Ge-doped 2H-MoS$_2$ (P63/mmc) with 2.08% of S sites substituted (7.7×10²⁰ cm⁻³), bulk layered crystal, periodic array of neutral dopants, at the undoped r2SCAN+rVV10 lattice, no spin-orbit coupling by HSE06 on r2SCAN+rVV10 geometries (remark: not checked against measurements; the valence band edge is ill-defined) => theoretical in-gap impurity band centroid above the valence band edge 0.40 eV, theoretical offset from the valence band maximum to the bottom of the in-gap dopant band 0.36 eV, theoretical high-energy edge of the impurity band in the forbidden gap, measured from the top of the valence band 0.56 eV, degree of filling of the impurity band in the forbidden gap 0.0 %, degree of localisation on Ge of the impurity band in the gap 28 %, fraction of the in-gap impurity band localized on the nearest neighbors of Ge 23 %
Ge-substituted InGaZnO$_4$ (R3m, 25% of the Zn sublattice, 3.1×10²¹ cm⁻³), crystal with Ga and Zn in separate layers, periodic array of neutral dopants, at the undoped r2SCAN lattice, site symmetry m, no spin-orbit coupling by HSE06 on r2SCAN geometries (remark: not checked against measurements; the host is distorted throughout the cell; the valence band edge is ill-defined) => theoretical in-gap impurity band centroid above the valence band edge 2.03 eV, theoretical offset from the valence band maximum to the bottom of the in-gap dopant band 1.34 eV, theoretical high-energy edge of the impurity band in the forbidden gap, measured from the top of the valence band 2.25 eV, degree of filling of the impurity band in the forbidden gap 100 %, degree of localisation on Ge of the impurity band in the gap 35 %, fraction of the in-gap impurity band localized on the nearest neighbors of Ge 48 %